DFT results

r2SCAN molecular dynamics run on aminated monoclinic HfO2(001), with 3.8 bridging NH2 and 3.8 bridging OH per nm², then modified (NH2 replaced by Br: 2.8 per nm²), recoil ejection of Br from the surface, kick along the outward normal to the Br atom, which has 2 Br-Hf bonds to the surface and lies 0.15 Å below the highest atom, 1.06 nm² cell at 0 K, one trajectory after a recoil of 5.984 eV finished: peak retarding force on the recoiling bromine atom = 1.61 eV/Å, vertical distance risen by Br at the point of strongest force = 0.71 angstrom, exit angle relative to the surface normal as the bromine breaks free = 5 deg, kinetic energy of Br parallel to the surface at the moment of escape = 0.02 eV, substrate kinetic energy as the bromine atom escapes from the surface = 0.23 eV, largest slab-atom displacement at the moment the ejected Br comes clear = 0.78 angstrom